Simulation summary

r²SCAN run on hexagonal Rh3Pd3In2Si (rhodium palladium indium silicide) in P-62m finished: magnetization M = 0.00 μ_B/atom
HSEsol run on tetragonal MgZnTe2 (magnesium zinc telluride) in P-4m2 finished: magnetization M = 0.00 μ_B/atom
PBE run on NaBa2O in Cmme finished: magnetization M = 0.00 μ_B/atom
r2SCAN+rVV10 run on KBaSb in Pnma finished: magnetization M = 0.00 μ_B/atom
r2SCAN+rVV10 run on tetragonal GaSbO4 in I41md finished: magnetization M = 0.00 μ_B/atom
PBE+U run on orthorhombic FeGaF6 (iron gallium fluoride) in Imma finished: magnetization M = 0.00 μ_B/atom
PBE run on hexagonal HfBe5 intermetallic in P6/mmm finished: magnetization M = 0.00 μ_B/atom
r²SCAN run on hexagonal Zr6CuBi2 intermetallic in P-62m finished: magnetization M = 0.00 μ_B/atom
r²SCAN run on monoclinic CdP8Te in P2 finished: magnetization M = 0.00 μ_B/atom
r2SCAN+D4 run on triclinic As8S14 in P-1 finished: magnetization M = 0.00 μ_B/atom
r²SCAN run on tetragonal RbMnO2 (rubidium manganese oxide) in P-4 finished: magnetization M = 0.25 μ_B/atom
r2SCAN+rVV10 run on orthorhombic K2CoSe2 (potassium cobalt selenide) in Ibam finished: magnetization M = 0.00 μ_B/atom
r2SCAN+rVV10 run on BaCuVSe4 in I-4 finished: magnetization M = 0.00 μ_B/atom
r2SCAN+rVV10 run on trigonal MgZn2As2 (magnesium zinc arsenide) in P-3m1 finished: magnetization M = 0.00 μ_B/atom
PBE run on monoclinic NiTaTe (nickel tantalum telluride) in P21/m finished: magnetization M = 0.00 μ_B/atom
r2SCAN+rVV10 run on tetragonal Cs2PdF4 (cesium palladium fluoride) in P4/mmm finished: magnetization M = 0.00 μ_B/atom